DFT results

amorphous GeSe, reaction Ge-Ge + HF → Ge-F + H-Ge of one molecule with one Ge-Ge bond, at one 2.59 Å bond picked for a low transition state, with the attacked Ge bonded to 2 Se and 1 Ge, and the leaving Ge to 3 Se and 1 Ge at angles of 107°, 116° and 122° to the bond, in the product | r2SCAN+rVV10 (remark: a learned potential made the glass) | partial charge of the attacked germanium from Bader analysis: 0.99 e | Bader effective charge of the departing Ge atom: 1.06 e | Bader charge on the F atom of the molecule: -0.77 e | Bader charge on the transferred H atom: -0.21 e